Calculated properties

1. filled skutterudite Ru$_4$KSb$_{12}$, (1 1 0) face: DFT (r2SCAN) surface energy per unit area 0.88 J m-2
2. Zn$_8$Se$_8$O$_{33}$ (P1, triclinic), (1 1 $\bar{1}$) face: DFT (r2SCAN) (remark: may be polar) surface energy per unit area 0.46 J m-2
3. AlFeCo$_2$ (P4/mmm, tetragonal), (0 0 1) face: DFT (r2SCAN) surface energy per unit area 2.74 J m-2
4. Ta4Mo3Os (Pmmm), (112) surface: DFT (r2SCAN) surface energy per unit area 3.04 J m-2
5. ZnBiAsO$_6$ (P$\bar{3}$1c, trigonal), (2$\bar{1}$$\bar{1}$4) face: DFT (r2SCAN) surface energy per unit area 0.75 J m-2
6. VO$_2$F (vanadium dioxide fluoride) (P3$_1$21, trigonal), (10$\bar{1}$0) face: r2SCAN+U (remark: may be polar) surface energy per unit area 0.53 J m-2
7. CuSe$_2$O$_7$ (C2/c, monoclinic), (1 1 0) face: r2SCAN+U+rVV10 surface energy per unit area 0.23 J m-2
8. DyLaO$_2$Cl$_2$ (P4mm, tetragonal), (0 0 1) face: r2SCAN+rVV10 surface energy per unit area 0.38 J m-2
9. Ta$_4$Ti$_8$Sc$_4$Zn$_7$MgO$_{40}$ (P2, monoclinic), (2 1 0) face: DFT (r2SCAN) surface energy per unit area 0.89 J m-2
10. Ir$_3$Fe$_2$ (R$\bar{3}$m, rhombohedral), (01$\bar{1}$5) face: DFT (r2SCAN) surface energy per unit area 2.26 J m-2
11. ZnRh$_2$Te (Fm$\bar{3}$m, cubic), (2 1 0) face: r2SCAN+rVV10 surface energy per unit area 0.69 J m-2
12. ZnLa$_2$BaO$_5$ (I4/mcm, tetragonal), (1 1 2) face: DFT (r2SCAN) (remark: may be polar) surface energy per unit area 1.35 J m-2
13. Ga$_2$Os$_3$Ge$_3$ (P$\bar{4}$n2, tetragonal), (1 1 3) face: DFT (r2SCAN) (remark: may be polar) surface energy per unit area 1.95 J m-2
14. SrCa3Lu8O16 (P-4m2), (001) surface: DFT (r2SCAN) (remark: may be polar) surface energy per unit area 1.66 J m-2
15. IrSr$_3$O$_6$ (R$\bar{3}$c, rhombohedral), (11$\bar{2}$0) face: DFT (r2SCAN) surface energy per unit area 0.97 J m-2
16. Tl(OH)F2 (R3m), (10-14) surface: r2SCAN+rVV10 surface energy per unit area 0.28 J m-2
17. TiSi$_2$O$_6$ (Pbca, orthorhombic), (1 0 0) face: DFT (r2SCAN) surface energy per unit area 0.71 J m-2
18. Ti$_4$Mg$_{21}$Ca$_3$O$_{32}$ (Cmmm, orthorhombic), (0 0 1) face: DFT (r2SCAN) surface energy per unit area 0.85 J m-2
19. Ti$_2$Ge$_2$F$_{15}$ (P3, trigonal), (10$\bar{1}$0) face: r2SCAN+U+rVV10 surface energy per unit area 0.13 J m-2
20. NaBa3CaB3N6 (R-3m), (10-11) surface: DFT (r2SCAN) surface energy per unit area 0.90 J m-2
21. CaBiO$_5$P (P2$_1$/c, monoclinic), (0 0 1) face: DFT (r2SCAN) surface energy per unit area 0.59 J m-2
22. Os$_4$Re$_4$HfScHo$_2$ (P3m1, trigonal), (10$\bar{1}$0) face: DFT (r2SCAN) surface energy per unit area 2.51 J m-2
23. SnLa$_2$O (P2$_1$/c, monoclinic), (1 0 $\bar{2}$) face: DFT (r2SCAN) surface energy per unit area 0.69 J m-2
24. LiNaO (Pnma, orthorhombic), (1 0 0) face: DFT (r2SCAN) surface energy per unit area 0.53 J m-2